First-principles data

| Compound | System | Method | Remark | Result |
|---|---|---|---|---|
| amorphous SiO2 bearing 2.1 trimethylsiloxy (OSiMe3) groups and 2.1 OH per nm² | C atom (in C5H9N2, which has no bond to the surface; bonded to 3 H and N; C-N 1.46 Å) of reacted 1,3-dimethylimidazol-2-ylidene (turned into C5H9N2 (with H from the slab, with no bond to the surface)), θ = 0.69 nm⁻² | r2SCAN ΔSCF on r2SCAN+rVV10 geometries | not checked against measurements; one small patch, and a learned potential made the glass; the surface is metastable, as it has a lower form; other products may be lower | core-level C 1s binding-energy shift (relative to C bonded to 3 H and N in gaseous IMe) 0.01 eV; initial-state part of the C 1s shift (relative to C bonded to 3 H and N in gaseous IMe) 0.97 eV; final-state (screening) part of the C 1s shift (relative to C bonded to 3 H and N in gaseous IMe) -0.96 eV |
| F-terminated m-HfO2(-111) (18.3 F nm⁻²) | C atom (bonded to 3 H, and to Hf of the surface) of intact adsorbed InMe3, θ = 0.76 nm⁻² | HSE06 ΔSCF on r2SCAN+rVV10 geometries | not checked against measurements; the surface is metastable, as it has a lower form; partly dissociated, with a bond stretched by over 18%; at best metastable, as a reacted form is lower; a bond of the surface opens | C 1s XPS chemical shift vs. gas-phase In(CH3)3 (C bonded to 3 H and In) 0.68 eV |
| SiO2 on the polar planes of SiC (4H polytype, model 4) | C atom (bonded to 1 H at 1.09 Å and 3 C at 1.63 to 1.65 Å; bonded to the added H; 0.9 Å into the 4H-SiC from the interface at the Si face (0001) of 4H-SiC) at a regular C-C bond with added 2 H (charge +2; 0.1 Å into the 4H-SiC from the interface at the Si face (0001) of 4H-SiC) in a stack | r2SCAN ΔSCF on HSE06 geometries | atoms' shifts narrowly missed their lab check; one small model of the interface; a bond of the stack has broken; the named bond stays whole, and another breaks | C 1s core-level shift (CLS) referenced to the same atom in the defect-free cell 0.94 eV |
| hydroxylated α-Al2O3(0001), with 15.3 bridging OH per nm² | C atom (in a molecule with no bond to the surface; bonded to 3 H and C) of intact adsorbed EtCOOH, coverage 0.73 per nm² | HSE06 ΔSCF on r2SCAN+rVV10 geometries | not checked against measurements | core-level C 1s binding-energy shift relative to C bonded to 3 H and C in gaseous EtCOOH -0.85 eV |
| clean Mo(110) surface | C atom (in C10H24N3W; bonded to N and 3 C; one of 2 alike) of reacted W(NtBu)2(NMe2)2 (split into C10H24N3W (on Mo) and C2H6N (on Mo)), θ = 0.65 nm⁻² | r2SCAN ΔSCF on r2SCAN+rVV10 geometries | not checked against measurements; other products may be lower | core-level C 1s binding-energy shift (relative to C bonded to N and 3 C in gaseous W(NtBu)2(NMe2)2, after adding the adsorbate-free surface's work function) -0.21 eV; initial-state part of the C 1s shift (relative to C bonded to N and 3 C in gaseous W(NtBu)2(NMe2)2, after adding the adsorbate-free surface's work function) 1.72 eV; final-state (screening) part of the C 1s shift (relative to C bonded to N and 3 C in gaseous W(NtBu)2(NMe2)2, after adding the adsorbate-free surface's work function) -1.93 eV |
| hydroxylated wurtzite ZnO(0001), with 5.6 bridging OH per nm² | C atom (in C2H5; bonded to 2 H and C, and to Zn of the surface) of reacted ZnEt2 (split into C2H5Zn (on O) and C2H5 (on Zn)), coverage 0.92 per nm² | HSE06 ΔSCF on r2SCAN+rVV10 geometries | not checked against measurements; the slab has an unscreened polarization field; other products may be lower | CLS of C 1s relative to C bonded to 2 H, C and Zn in diethylzinc vapour -3.08 eV |
| clean Cu(111) surface | C atom (in C4FeO4; bonded to O and Fe; one of 2 alike) of reacted Fe(CO)5 (split into C4FeO4 (on Cu) and CO (on Cu)), θ = 1.14 nm⁻² | PBEsol ΔSCF on r2SCAN+rVV10 geometries | not checked against measurements; other products may be lower | core-level C 1s binding-energy shift (relative to C bonded to O and Fe in gaseous Fe(CO)5, a mean over 5 such atoms, after adding the adsorbate-free surface's work function) -2.97 eV |
| Si(111):Cl with a single Cl on every topmost Si atom | C atom (in CF2; bonded to 2 F, and to Cl and Si of the surface) of reacted CF2 (turned into CClF2 (with Cl from the slab, on Si)), θ = 0.87 nm⁻² | HSE06 ΔSCF on r2SCAN+rVV10 geometries | not checked against measurements; other products may be lower | C 1s XPS peak shift in binding energy, referenced to C with 2 bonded F neighbours in CF2 vapour -3.46 eV |
| bare (0001) β-Si3N4 | C atom (in C5H5Mg; bonded to H and 2 C, and to N of the surface) of reacted MgCp2 (split into C5H5Mg (on N and Si) and C5H5 (on Si)), θ = 0.67 nm⁻² | r2SCAN ΔSCF on r2SCAN+rVV10 geometries | not checked against measurements; the surface is metastable, as it has a lower form; other products may be lower | C 1s binding energy shift relative to C bonded to H, 2 C and Mg in gas-phase MgCp2 1.61 eV; initial-state effect on the C 1s BE shift relative to the C atom bonded to H, 2 C and Mg in MgCp2 vapor 2.83 eV; ΔBE_final(C 1s) vs. C bonded to H, 2 C and Mg in gas-phase Mg(C5H5)2 -1.22 eV |